Simulation summary

- InGa3Se4 (Pm): PBE+D3(BJ) formation energy from the elements -0.52 eV atom⁻¹
- orthorhombic BaScO₂I (No. 63): r2SCAN+D3(BJ)-ATM (remark: doubtful: it includes the strain energy of another functional's geometry) formation energy from the elements -3.07 eV atom⁻¹
- orthorhombic SrZrTe₆ (No. 38), free-standing 2D crystal, number of layers: 1: DFT-PBE (remark: doubtful: it includes the strain energy of another functional's geometry) formation energy from the elements -0.70 eV atom⁻¹
- RbSbF6 (R-3): SevenNet-l3i5+D3(BJ) (machine-learned potential) formation energy from the elements -2.67 eV atom⁻¹
- thortveitite (scandium disilicate): DFT-PBEsol formation energy from the elements -3.22 eV atom⁻¹
- FeB-type HfSi (Pnma): DFT (LDA) (remark: doubtful: it includes the strain energy of another functional's geometry) formation energy from the elements -0.89 eV atom⁻¹; vs measured: formation enthalpy = -0.737 eV/atom (298 K, listed as formation energy)
- monoclinic TiW₂ (No. 12): DFT (LDA) (remark: doubtful: it includes the strain energy of another functional's geometry) formation energy from the elements -0.06 eV atom⁻¹
- Na2GeS3 (Cmc21): rSCAN (remark: doubtful: it includes the strain energy of another functional's geometry) formation energy from the elements -0.99 eV atom⁻¹